Computed values

Within r2SCAN with HSE06 band edges, P on Si's site in α-Si3N4 [P31c] (on the 6c site with 4 N neighbours at a mean 1.73 Å, in the growth that favours it most, with chemical potentials relative to the elements of 0 eV for P and -1.6 eV for Si) (remark: not checked against measurements) is found to have a charge-state +1 formation energy (E_F at the VB maximum) of -1.66 eV, a charge-state 0 formation energy (E_F at the VB maximum) of 3.11 eV, a charge-state -1 formation energy (E_F at the VB maximum) of 7.03 eV and a formation energy (E_F = E_g/2) of 1.41 eV.
Within r2SCAN with HSE06 band edges, an interstitial sodium atom in ζ-niobium pentoxide (optimal growth conditions for doping, Na at -2.23 eV on a chemical-potential scale where the pure element is 0) (remark: a lower state may be missing; not checked against measurements) is found to have a charge-state +1 formation energy (E_F at the VB maximum) of -2.17 eV, a charge-state 0 formation energy (E_F at the VB maximum) of 1.68 eV and a formation energy (E_F = E_g/2) of -0.13 eV.
Within r2SCAN with HSE06 band edges, an interstitial silver atom in ZrO₂ (zirconia) [Pca2₁, orthorhombic] (optimal growth conditions for doping, Ag at 0 eV on a chemical-potential scale where the pure element is 0) (remark: a lower state may be missing; not checked against measurements) is found to have a charge-state +3 formation energy (E_F at the VB maximum) of 0.25 eV, a charge-state +2 formation energy (E_F at the VB maximum) of 1.24 eV, a charge-state +1 formation energy (E_F at the VB maximum) of 2.68 eV, a charge-state 0 formation energy (E_F at the VB maximum) of 7.07 eV, a charge-state -1 formation energy (E_F at the VB maximum) of 11.10 eV and a formation energy (E_F = E_g/2) of 5.43 eV.
A calcium dopant on a silicon site in zinc-blende Ge₀.₅Si₀.₅ (chemical potentials referenced to the elemental phases) was studied in HSE06 (remark: not converged with the cell's size; not checked against measurements), where its charge-state +1 formation energy (E_F at the VB maximum) equals 2.41 eV and its charge-state 0 formation energy (E_F at the VB maximum) equals 2.62 eV.